Calculated properties

r²SCAN+rVV10 predicts that the ligand transfer Cl* + CH3COOH → CH3COO* + HCl, which hands CH3COO to a top Mg atom (originally bonded to 5 Cl) on MgCl2(10-14) (1.56 nm² cell) has a d(O–Mg) of the new bond in the product of 1.92 Å.